Computed values

| Crystal | Symmetry | Case | Functional | Remark | Result | experiment |
|---|---|---|---|---|---|---|
| ZnPbSTe | R3m, No. 160 | - | PET-OMAD-S (machine-learned potential) | - | incompressibility 56 GPa | - |
| Cd5SeTe4 | I-4, No. 82 | - | PET-OMat-S+D3(BJ) (machine-learned potential) | without LO-TO splitting | highest-frequency Γ mode without LO–TO splitting 175 1/cm | - |
| Ti3NbO8 | P2/m | - | rVV10 | - | calculated band-gap energy 0.0 eV | - |
| cadmium chloride | Pnnm, No. 58 | - | PBEsol | without LO-TO splitting | highest-frequency Γ mode without LO–TO splitting 275 1/cm | - |
| Lu2YSc3O9 | P3m1, No. 156 | -1.5% biaxial strain in the (0001) plane | PBEsol | - | me* 1.30 m0 | - |
| hexagonal-diamond germanium | - | +1.5% biaxial strain in the (0001) plane | PBEsol | - | energy difference ΔE with respect to the unstrained lattice 4.923 meV per atom; mean in-plane stress σ∥ (positive = tensile) 2.273 GPa | - |
| MoGe2 | Pnma | - | PBE | - | DOS near EF (about ±0.4 eV) 0.153 states/eV per atom | - |
| Zr5TiCr4Ga6 | Amm2, No. 38 | - | PBE | - | V/N 17 Å3/atom | - |
| zirconium germanate | Cmmm, No. 65 | - | WC | - | harmonic average of the effective mass of holes over crystal directions 1.725 m0 | - |
| t-selenium | - | -1% uniaxial strain along [11-20] | PBE+D3+SOC | doubtful: it relaxed to a cell whose proportions differ from the given one's by over 8% | me* 0.07 m0 | - |
| BiRuAl2O6 | R3, No. 146 | - | SevenNet-l3i5 (machine-learned potential) | - | V/N 11 Å3/atom | - |
| Mg3ZnO4 | Cmmm, No. 65 | +2.4% biaxial strain in the (001) plane, other dimensions held | PBE | - | low-frequency dielectric constant 19 | - |
| SnGe7S8 | Cm, No. 8 | - | rVV10 | - | ⟨dNN⟩ (S site, 3-fold coordination) 2.516 angstrom | - |
| Ti3Nb2Al3 | P63/mcm | -0.75% biaxial strain in the (10-10) plane | vdW-DF-C09 | - | DOS near EF (about ±0.4 eV) 0.863 states/eV per atom | - |
| AlB2P2As | P3m1, No. 156 | +2% biaxial strain in the (10-10) plane | PBEsol | - | V/N 15 Å3/atom | - |
| Pb3Hg2Te5 | C2/m, No. 12 | - | MACE-MPA-0 (machine-learned potential) | - | frequency of the lowest Γ-point optical mode (negative values denote imaginary frequencies) -27.65 1/cm | - |
| barium titanate | Amm2, No. 38 | -0.75% biaxial strain in the (010) plane | PBEsol | - | low-frequency dielectric constant 166 | unstrained BaTiO3 (orthorhombic perovskite, Amm2): static permittivity = 800 (213 to 268 K, approximate, below 100 MHz) |
| GeSSe | Pc, No. 7 | - | PBEsol | - | harmonic average of the effective mass of holes over crystal directions 0.500 m0; total energy with respect to the I212121-ordered phase 0.664 meV per atom | - |
| Bi3SbTe6 | R3m, No. 160 | - | GFN1-xTB (tight binding) | - | V/N 30 Å3/atom | - |
| Cu2CdSnO4 | P-3m1, No. 164 | at 4 GPa | PBEsol | - | lattice parameter a 3.346 angstrom; cell length c 11.50 angstrom; ρ 6.291 g/cm³; average nearest-neighbor distance 1.887 angstrom; minimum distance from O to its nearest neighbors 1.744 angstrom; longest O bond length in the first coordination shell 1.844 angstrom | - |
| Ti3Nb | Imm2, No. 44 | -3% biaxial strain in the (100) plane | PBE | - | lattice parameter a 2.882 angstrom; lattice parameter b 9.161 angstrom; cell length c 5.112 angstrom; ρ 5.820 g/cm³; average nearest-neighbor distance 2.692 angstrom; minimum distance from Ti to its nearest neighbors 2.676 angstrom | - |
| Pb2NiWO6 | I4/m | - | PBE | - | enthalpy of formation -1.5 eV per atom | - |
| BiTaTe4 | P-6m2, No. 187 | -0.75% uniaxial strain along [11-20] | optB88-vdW | - | DOS near EF (about ±0.2 eV) 0.889 states/eV per atom | - |
| Sn4SSeTe2 | P2/m, No. 10 | +1.5% biaxial strain in the (001) plane | rev-vdW-DF2 | - | energy difference ΔE with respect to the unstrained lattice 2.403 meV per atom; mean in-plane stress σ∥ (positive = tensile) 0.881 GPa | - |
| WMoO5 | C2/m | C2/m order with 86% unlike pairs | PBE | - | magnetization M 0.1 μ_B/atom | - |
| BaSr2Nb3O9 | P4/mmm, No. 123 | -0.75% biaxial strain in the (001) plane | PET-MAD-S 1.6 (machine-learned potential) | - | V/N 13 Å3/atom | - |
| TiGeO4 | P-421m, No. 113 | - | MACE-MPA-0 (machine-learned potential) | - | V/N 10 Å3/atom | - |
| Mo2Pt3 | P-3m1, No. 164 | - | PBE | - | DOS near EF (about ±0.2 eV) 1.267 states/eV per atom | - |
| MgHgIn4S8 | F-43m, No. 216 | +3% biaxial strain in the (110) plane | GLLB-SC | - | me* 0.12 m0 | - |
| LiCdIn2 | F-43m, No. 216 | - | PET-MAD-S 1.6 (machine-learned potential) | - | V/N 22 Å3/atom | - |
| orthorhombic nickel monosilicide | Pnma, No. 62 | at 8 GPa | r²SCAN | - | longest Si bond length in the first coordination shell 2.611 angstrom; relative volume variation -4.050 % | - |
| gallium phosphate | P3121, No. 152 | at 15 GPa | HSE06 | - | calculated band-gap energy 7.0 eV | GaPO4 (trigonal α): band gap = 6.9 eV (ultrathin 2D film, about 1.1 nm (one unit cell) thick, EELS) |